Computed values

According to r2SCAN meta-GGA, GaAl7P2As6 (Pm) (-2% biaxial strain in the (100) plane) has a calculated smallest direct gap of 1.773 eV.
When Kr (solid, Fm-3m) at ambient pressure is measured, the band gap is 11.61 eV. At the TPSSh level, krypton (Kr) (Im-3m, cubic) (pressure: 1.5 GPa) shows a calculated smallest direct gap of 8.724 eV.
At the HSE06 hybrid DFT level, PbAgSeF (P4/nmm, tetragonal) shows a calculated smallest direct gap of 2.421 eV.
At the HSE06 hybrid DFT level, ordered Sc₀.₆₂₅Ga₀.₃₇₅N (C222, orthorhombic) shows a calculated smallest direct gap of 2.227 eV and a median energy of the optical transitions of 6.769 eV.
According to DFT-LDA, As₂S₂Se (R-3m, rhombohedral) (+1.5% biaxial strain parallel to (0001)) has a calculated smallest direct gap of 0.791 eV.
At the HISS level, C₆N₆O₃ (P2₁, monoclinic) (pressure: 6 GPa) shows a calculated smallest direct gap of 4.198 eV.
At the evGW@r2SCAN level, Bi₂PbS₄ (R-3m, rhombohedral) (-3% biaxial strain parallel to (0001)) shows a calculated smallest direct gap of 1.409 eV.
According to r2SCAN+D3(BJ), C₃H₆Te (P2₁/c, monoclinic) has a calculated smallest direct gap of 1.245 eV.
At the DD-PBE0 level, Li2TlICl2 (I-42m) shows a calculated smallest direct gap of 4.995 eV.
At the RS-DDH+SOC level, PZO (PbZrO₃) (Amm2, orthorhombic) shows a calculated smallest direct gap of 4.001 eV.
At the HSE06 hybrid DFT level, Hg3Zn5S5Se3 (P3m1) (-0.5% biaxial strain in the (0001) plane) shows a calculated smallest direct gap of 0.684 eV.
According to DD-RSH-CAM, GeH₈ (I-4m2, tetragonal) (pressure: 1 GPa) has a calculated smallest direct gap of 10.28 eV.